First-principles data

Calculations on Br9 Cs3 Ge1 Sn2 (P-3m1) with r2SCAN+rVV10 yield a mean Bader effective charge QB of Cs of 0.88 e, a mean Bader effective charge QB of Sn of 1.19 e, a mean Bader effective charge QB of Ge of 0.98 e and a mean Bader effective charge QB of Br of -0.67 e.

With DFT-r2SCAN, we obtain for As3 Fe2 (R-3c) a mean Bader effective charge QB of Fe of 0.39 e and a mean Bader effective charge QB of As of -0.26 e.

Calculations on C₁₅H₁₂MoN₂O₆ (P-1) with r2SCAN+rVV10 yield a mean Bader effective charge QB of N of -0.86 e, a mean Bader effective charge QB of H of 0.12 e, a mean Bader effective charge QB of Mo of 2.73 e, a mean Bader effective charge QB of C of 0.27 e and a mean Bader effective charge QB of O of -1.08 e.

With DFT-r2SCAN, we obtain for Pd2 Sr1 Zn4 (P4₂/mnm) a mean Bader effective charge QB of Sr of 1.38 e, a mean Bader effective charge QB of Pd of -0.92 e and a mean Bader effective charge QB of Zn of 0.11 e.

With r2SCAN+rVV10, we obtain for Ba2 S1 (P4₂/mnm) a mean Bader effective charge QB of Ba of 0.77 e and a mean Bader effective charge QB of S of -1.55 e.

With DFT-r2SCAN, we obtain for Cu2 La1 Zn1 (P6₃/mmc) a mean Bader effective charge QB of La of 1.35 e, a mean Bader effective charge QB of Cu of -0.58 e and a mean Bader effective charge QB of Zn of -0.19 e.

Calculations on Ir1 Nb2 Zr1 (F-43m) with DFT-r2SCAN yield a mean Bader effective charge QB of Zr of 1.34 e, a mean Bader effective charge QB of Nb of 0.40 e and a mean Bader effective charge QB of Ir of -2.15 e.

With DFT-r2SCAN, we obtain for lead bromofluoride (P4/nmm) a mean Bader effective charge QB of Pb of 1.45 e, a mean Bader effective charge QB of Br of -0.65 e and a mean Bader effective charge QB of F of -0.80 e.

With r2SCAN+U, we obtain for O5 Sr2 Ti2 (Cmmm) a mean Bader effective charge QB of Sr of 1.57 e, a mean Bader effective charge QB of Ti of 1.91 e and a mean Bader effective charge QB of O of -1.39 e.

Calculations on Mo5 Ta1 V6 (Cmmm) with DFT-r2SCAN yield a mean Bader effective charge QB of Ta of -0.04 e, a mean Bader effective charge QB of V of 0.58 e and a mean Bader effective charge QB of Mo of -0.69 e.

Calculations on As4 Si1 Zn3 (Pmn2₁) with DFT-r2SCAN yield a mean Bader effective charge QB of Zn of 0.54 e, a mean Bader effective charge QB of Si of 1.30 e and a mean Bader effective charge QB of As of -0.73 e.

With DFT-r2SCAN, we obtain for C1 La5 S4 (I4/m) a mean Bader effective charge QB of La of 1.63 e, a mean Bader effective charge QB of C of -2.10 e and a mean Bader effective charge QB of S of -1.51 e.

With DFT-r2SCAN, we obtain for Sr5Ge2Bi (I4/mcm) a mean Bader effective charge QB of Sr of 1.27 e, a mean Bader effective charge QB of Ge of -1.93 e and a mean Bader effective charge QB of Bi of -2.16 e.

Calculations on Ga1 Ir1 Zr2 (P2₁/m) with DFT-r2SCAN yield a mean Bader effective charge QB of Zr of 1.61 e, a mean Bader effective charge QB of Ir of -2.33 e and a mean Bader effective charge QB of Ga of -0.89 e.

With DFT-r2SCAN, we obtain for lanthanum fluoride molybdate (C2/m) a mean Bader effective charge QB of La of 2.33 e, a mean Bader effective charge QB of Mo of 2.74 e, a mean Bader effective charge QB of O of -1.07 e and a mean Bader effective charge QB of F of -0.78 e.

Calculations on Co1 N3 Ti6 (P2₁/m) with DFT-r2SCAN yield a mean Bader effective charge QB of Co of -1.77 e, a mean Bader effective charge QB of Ti of 1.25 e and a mean Bader effective charge QB of N of -1.91 e.